| compound | system | functional | remark | result |
|---|---|---|---|---|
| rock-salt magnesium oxide | complex of a nitrogen dopant on an oxygen site and a titanium dopant on a magnesium site (N(O)–Ti(Mg)), charge +2, spin 1/2, about C2v symmetry, nucleus: O with 6 Mg at 2.05 to 2.11 Å, 3.05 Å from the atom with the most spin, mean of 4 alike | PBEsol on HSE06 geometries | - | isotropic ¹⁷O hyperfine coupling a 0.11 MHz; axial ¹⁷O hyperfine coupling b (A∥ = a + 2b) -2.19 MHz; quadrupole coupling eQVzz/h of ¹⁷O 0.23 MHz; net spin on the atom (in its Voronoi cell) 0.012 electrons |
| amorphous In-Ga-Zn-O (In:Ga:Zn = 2:1:1) | In atom (bonded to 6 O; to 5 O without the defect; 3.64 Å from the defect) at an O vacancy with one H 2.6 Å away (charge -1; as H on metal; the missing O was bonded to 1 In, 1 Ga and 2 Zn; the metals nearest to the vacant site are Ga at 1.6 Å, In at 1.7 Å, Zn at 2.2 Å, Zn at 2.3 Å and Zn at 3.6 Å) | r²SCAN | not checked against measurements; a learned potential made the glass; metals trap two of the electrons, and in HSE06 such forms are almost never as stable as charge +1; without the cell's charged background, about 0.2 eV higher per unit of positive charge; with the core hole its sign may differ | initial-state In 1s binding-energy shift (relative to its element's mean in the defect-free film) 0.07 eV; initial-state In 1s binding-energy shift (relative to the same atom without the defect) -0.17 eV |
| rhombohedral bismuth telluride | phosphorus in an interstitial position (P(i)) | r2SCAN+rVV10 with HSE06 band edges | a lower state may be missing; such peaks were too low in GaN; this method missed its lab check on levels | emission peak if radiative (hole capture at charge -1) 0.33 eV |
| Mg-doped GaAlAs2 (P-4m2, 6.25% of Al sites substituted, 6.8×10²⁰ cm⁻³) | ordered alloy, neutral dopants in a periodic supercell, undoped r2SCAN lattice parameters | r²SCAN | the same calculation in HSE06 missed its lab check | change from spin-orbit coupling in the optical effective mass (undoped host with as many holes in rigid bands) 23 % |